Computed values

Formula & Symmetry & Theory & Bulk resistivity times mean free path along the axis where the product is largest [×10⁻¹⁶ Ω m²] \\
\hline
FeHf2Sc & Cmcm & DFT-r2SCAN & 53.3 \\
Ag2LaMg3 & P6/mmm & DFT-r2SCAN & 16.9 \\
PtTl2 & I4/mcm & DFT-r2SCAN & 21.8 \\
Co2GaSc & P4/mmm & DFT-r2SCAN & 287 \\
AlLa3Se2 & Immm & r2SCAN+rVV10 & 53.1 \\
FeIrRuW & Pmmm & DFT-r2SCAN & 15.7 \\
CrHfIr2 & P4/mmm & DFT-r2SCAN & 15.6 \\
AuGe2Zr & P4/nmm & DFT-r2SCAN & 18.4 \\